aluminum germanide (AlGe5) (Pmma, no. 51) by r2SCAN => magnetic moment per atom 0.00 μ_B/atom
V-Mn-Zn compound V5Mn2Zn3 (P4/mmm, no. 123) by r2SCAN => magnetic moment per atom 0.01 μ_B/atom
cesium silver zinc arsenide (Cs5Ag5ZnAs4) (P2/m, no. 10) by r2SCAN => magnetic moment per atom 0.00 μ_B/atom
zirconium tantalum oxide (ZrTa2O7) (Cm, no. 8) by r2SCAN+rVV10 => magnetic moment per atom 0.00 μ_B/atom
CuGaGeP3 (I-42d) by r2SCAN+rVV10 => magnetic moment per atom 0.00 μ_B/atom
IrSnTeSe6 (P-3m1, no. 164) by r2SCAN+rVV10 => magnetic moment per atom 0.00 μ_B/atom
nickel molybdenum sulfide (Ni2MoS5) (P63/mmc, no. 194) by r2SCAN+rVV10 (remark: the magnetic order is undecided) => magnetic moment per atom 0.03 μ_B/atom
CoMgCu4CsF18 (Pmmm, no. 47) by r2SCAN+U => magnetic moment per atom 0.00 μ_B/atom
lithium manganese gallium telluride (Li3Mn2Ga2Te7) (C2, no. 5) by r2SCAN => magnetic moment per atom 0.64 μ_B/atom
L12 Pt3Cr (Pm-3m, no. 221) by r2SCAN (remark: the magnetic order is undecided) => magnetic moment per atom 0.00 μ_B/atom; vs experiment: saturation moment per atom = 0.545 μB (Cu3Au type, 0 K, ordered state)
W2Be2C3 (P63/mmc) by r2SCAN => magnetic moment per atom 0.00 μ_B/atom
indium chromium oxide (In2CrO3) (P-1, no. 2) by r2SCAN+U (remark: the magnetic order is undecided) => magnetic moment per atom 0.50 μ_B/atom
Ru2InSb5 (Pmn21) by r2SCAN+rVV10 (remark: the magnetic order is undecided) => magnetic moment per atom 0.09 μ_B/atom
Bi4Te5 (P-3m1) by r2SCAN+rVV10 => magnetic moment per atom 0.00 μ_B/atom
hafnium manganese antimonide (HfMnSb) (F-43m, no. 216) by r2SCAN => magnetic moment per atom 0.66 μ_B/atom
Bi2IrO7 (Pc) by r2SCAN+rVV10 => magnetic moment per atom 0.00 μ_B/atom